Computed values

Compound  Symmetry  Case  Functional  Remark  Result
LaCuSb  P-6m2  on the lattice of LaPtSb  LDA (VWN)  -  D(E) averaged from about 0.2 eV below to about 0.2 eV above EF 0.883 states/eV per atom; mean Fermi velocity ⟨vF⟩ 2.929 10⁵ m/s
MgHfAu₂  Fm3̄m  same cell size and shape as MgHfPd₂  optB88-vdW  -  D(E) averaged from about 0.2 eV below to about 0.2 eV above EF 0.457 states/eV per atom; mean Fermi velocity ⟨vF⟩ 6.718 10⁵ m/s
Zr₃RuAl₃Sn₂  P6̄2m  -  r²SCAN+rVV10  -  D(E) averaged from about 0.2 eV below to about 0.2 eV above EF 0.551 states/eV per atom
4H-Ag  P63/mmc  +2.4% uniaxial strain along [11-20], other dimensions held  DFT-PBEsol  -  D(E) averaged from about 0.2 eV below to about 0.2 eV above EF 0.277 states/eV per atom; mean Fermi velocity ⟨vF⟩ 13.42 10⁵ m/s; ΔE vs. the undeformed cell 4.758 meV/atom; stress along the uniaxial loading direction (positive for tension) 3.690 GPa
LaNiAl₂  Cmcm  -  hybrid DFT (HSE06)  -  D(E) averaged from about 0.2 eV below to about 0.2 eV above EF 0.414 states/eV per atom
Ti3TaGe2  P-3m1  -  hybrid DFT (HSE06)  -  D(E) averaged from about 0.2 eV below to about 0.2 eV above EF 0.440 states/eV per atom; shear modulus (VRH average) 77.46 GPa; Hill Young's modulus EH 200.0 GPa; elastic stiffness constant C11 270.9 GPa; elastic stiffness constant C12 117.0 GPa; elastic stiffness constant C13 96.78 GPa
MgNi₄Sb  F4̄3m  -  AM05  -  D(E) averaged from about 0.2 eV below to about 0.2 eV above EF 0.923 states/eV per atom
YTi2N3  P-3m1  -  r²SCAN+D3(BJ)-ATM  -  D(E) averaged from about 0.2 eV below to about 0.2 eV above EF 0.335 states/eV per atom
NbRh3  Pm-3m  -1.5% biaxial strain in the (110) plane  r²SCAN+rVV10  -  D(E) averaged from about 0.2 eV below to about 0.2 eV above EF 0.508 states/eV per atom; mean Fermi velocity ⟨vF⟩ 5.631 10⁵ m/s
Ru₃Al₅  Amm2  -  hybrid DFT (HSE06)  -  D(E) averaged from about 0.2 eV below to about 0.2 eV above EF 0.449 states/eV per atom
Hf2Sn  I4/mcm  -  DFT (r2SCAN)  -  D(E) averaged from about 0.2 eV below to about 0.2 eV above EF 0.327 states/eV per atom
TiMoS₄  R3m  -1.6% uniaxial strain parallel to [11̄00]  r²SCAN+SOC  -  D(E) averaged from about 0.2 eV below to about 0.2 eV above EF 0.250 states/eV per atom
V2CGe  P63/mmc  -  WC  -  D(E) averaged from about 0.2 eV below to about 0.2 eV above EF 0.647 states/eV per atom
AuPt2Sn  P4/mmm  -  optB88-vdW  -  D(E) averaged from about 0.2 eV below to about 0.2 eV above EF 0.539 states/eV per atom; mean Fermi velocity ⟨vF⟩ 4.875 10⁵ m/s
ZrAgSn  I4mm  same cell size and shape as ZrAgAl  DFT-PBEsol  -  D(E) averaged from about 0.2 eV below to about 0.2 eV above EF 0.526 states/eV per atom; mean Fermi velocity ⟨vF⟩ 4.766 10⁵ m/s; ħω_p (directional average) 4.647 eV; ωp (basal plane) 5.212 eV; intraband plasma frequency ωp (E ∥ c) 3.237 eV; direction-averaged ρλ 12.77 10⁻¹⁶ Ω m²
TiPtSi  P6₃mc  -  DFT (r2SCAN)  -  D(E) averaged from about 0.2 eV below to about 0.2 eV above EF 0.314 states/eV per atom; shear modulus (VRH average) 76.14 GPa; Hill Young's modulus EH 199.4 GPa; relative total energy (Pnma phase taken as zero) 73.06 meV/atom; polycrystalline Poisson's ratio ν (Hill average) 0.309; longitudinal acoustic velocity (polycrystalline average) 5.317 km/s
YPd  Cmcm  +2.4% uniaxial strain along [010]  DFT-PBEsol  -  D(E) averaged from about 0.2 eV below to about 0.2 eV above EF 0.692 states/eV per atom; mean Fermi velocity ⟨vF⟩ 4.728 10⁵ m/s; stress along the uniaxial loading direction (positive for tension) 1.950 GPa
BaSbAs  P2₁/m  -  mBEEF  doubtful  D(E) averaged from about 0.2 eV below to about 0.2 eV above EF 0.289 states/eV per atom
Pd₂Cd₅Au  Cmmm  -  DFT (LDA)  -  D(E) averaged from about 0.2 eV below to about 0.2 eV above EF 0.300 states/eV per atom
WNb3C4  P-6m2  -  DFT (r2SCAN)  -  D(E) averaged from about 0.2 eV below to about 0.2 eV above EF 0.690 states/eV per atom
cubic Mn₂RuSn  F4̄3m  -  DFT-PBEsol  doubtful  D(E) averaged from about 0.2 eV below to about 0.2 eV above EF 0.558 states/eV per atom; mean Fermi velocity ⟨vF⟩ 1.883 10⁵ m/s; spin polarization near the Fermi level 84.17 %; highest spin magnetic moment among all atomic sites 3.177 μB
WRu3Al2  P4/mmm  +2% biaxial strain in the (100) plane, other dimensions held  hybrid DFT (HSE06)  -  D(E) averaged from about 0.2 eV below to about 0.2 eV above EF 0.289 states/eV per atom; average in-plane normal stress (+ tensile, − compressive) 10.47 GPa
Os2Se5  C2/m  -  hybrid DFT (HSE06)  doubtful  D(E) averaged from about 0.2 eV below to about 0.2 eV above EF 0.272 states/eV per atom
TaVAsP  Imm2  -  hybrid DFT (HSE06)  -  D(E) averaged from about 0.2 eV below to about 0.2 eV above EF 0.146 states/eV per atom